DFT results

1. ScF3(100), fivefold site, ligand transfer F* + Si(CH3)3(NMe2) → NMe2* + SiF(CH3)3, which hands NMe2 to a top Sc atom (originally bonded to 5 F), 1.62 nm² cell: r2SCAN+rVV10 Bader charge on the reacting Sc atom in the transition state 2.20 e, Bader charge on the reacting F atom in the transition state -0.84 e, Bader charge on the reacting Si atom in the transition state 2.92 e, Bader charge on the reacting N atom in the transition state -1.21 e